First-principles data

formula, symmetry, system, functional, remark, highest spin moment of any atom [μB], experiment
ZrVH₄, #166, -, PBE, doubtful, 1.132, -
SnGeO₄, #13, "neutral vacancy on the Ge sublattice, simulation box of 24 atoms", r2SCAN, doubtful, 0.764, -
silver gallium telluride, #122, "Pb on the Ga site, substituted fraction x = 1/8", HSE06, -, 0.100, -
LaMnAs, #129, "(100) face, 4.0 Å thick layer", PBEsol, -, 0.928, -
SrMn2O4, C2/c, -, r2SCAN, -, 3.121, -
LiCoF₄, #14, "(010) face, 7.2 Å thick layer", HSE06, not the ground state, 3.050, -
H₂CrO₂, #36, "two-dimensional crystal, 1-layer", rVV10, not the ground state, 2.930, -
rhombohedral CrCl3, R-3, "sheet, 2 layers", optB88-vdW, -, 2.939, -
spinel cadmium chromium selenide, #227, -, r2SCAN, -, 3.167, -
rhombohedral bismuth ferrite, #161, -, PBE, -, 3.483, "ordered moment = 3.8 μB (for Fe, approximate)"
VSnO₄, #65, -, r2SCAN+rVV10, -, 1.019, -
YInV₂O₈, #82, "neutral vacancy on the vanadium sublattice (site 2 of 2), simulation box of 24 atoms", r2SCAN, doubtful, 0.901, -
Sr₂ZrMnO₆, #123, -, r2SCAN, not the ground state, 2.510, -
HFeSe₂, #58, biaxially strained by +0.8% in the ordered crystal's own (001) plane, PBE, -, 0.732, -
cesium hexafluoromanganate(IV), #225, -, revPBE, -, 2.700, -
InFe₃O₄Cl₄, -, two-dimensional crystal, LDA, not the ground state, 3.696, -
CrPCl, P3m1, -, LDA, -, 2.153, -
Ge₁₈Si₂₃P, #8, -, PBEsol, doubtful, 0.014, -
TiBrCl, #129, -, rSCAN, -, 1.450, -
ilmenite-type nickel titanate, -, -, WC, not the ground state, 1.526, "ordered moment = 2.2 μB (trigonal, for Ni, 4.2 K)"
MnFeNi2, P4/mmm, -, PBE, -, 3.385, -
NiAs-type chromium monotelluride, -, -, HSE06, -, 3.999, "ordered moment = 2.45 μB (NiAs type, for Cr)"
H₄MnO₂Br₂, #12, -, RPBE, -, 4.428, -
CrF2, P21/c, "(001) surface, 11.8 Å film", PBE, -, 3.866, -